crystal  space group  method  heat of formation [eV/atom]
Y$_2$GeAs  Cmcm  r²SCAN  -1.38
iron(III) oxyfluoride (FeOF)  P2$_1$/c  r²SCAN+U  -2.11
Ba$_3$Mg$_4$Au$_4$  I$\bar{4}$3m  r²SCAN  -0.57
Ba$_2$SbTeSe$_5$  Cmc2$_1$  r²SCAN+rVV10  -1.15
La$_4$PN$_2$Te$_2$  C2/m  r²SCAN+rVV10  -1.74
Rb$_4$ClF$_3$  Cmmm  r²SCAN+rVV10  -2.71
BaCa$_4$Mg$_2$  Cmmm  r²SCAN  0.04
K$_3$PbRh$_3$O$_8$  R$\bar{3}$m  r²SCAN  -1.24
RbLaSnSe3  P21/m  r²SCAN+rVV10  -1.50
Cu$_6$SnWS$_8$  P$\bar{4}$m2  r²SCAN  -0.44
Sc4Se2S  Cmmm  r²SCAN  -1.58
SrV$_2$O$_4$  Pmmn  r²SCAN+U  -2.75
Pt$_8$In$_2$P  P4/mmm  r²SCAN  -0.48
KTlGeF6  P312  r²SCAN  -2.67
GeTeSe  Pmm2  r²SCAN+rVV10  -0.10
BaAg2Te2  I4/mmm  r²SCAN+rVV10  -0.89